Calculated properties

Crystal & Space group & Case & Method & Result \\
\hline
ScRhO3 & R3c & temperature: 300, grain: 20 & r2SCAN & lattice thermal conductivity along c at 300 K by the Boltzmann equation in r2SCAN 29.61 W/(m K) \\
AuGaO2 & #166 & temperature: 300, grain: 50 & r2SCAN & lattice thermal conductivity along c at 300 K by the Boltzmann equation in r2SCAN 28.00 W/(m K); share of the lattice thermal conductivity in r2SCAN at 300 K that is left in grains of 50 nm 46 % \\
BaSm2PtO5 & #127 & temperature: 300 & r2SCAN & lattice thermal conductivity along c at 300 K by the Boltzmann equation in r2SCAN 3.67 W/(m K) \\
BeSi4O9 & Cccm & temperature: 300 & r2SCAN & lattice thermal conductivity along c at 300 K by the Boltzmann equation in r2SCAN 8.01 W/(m K) \\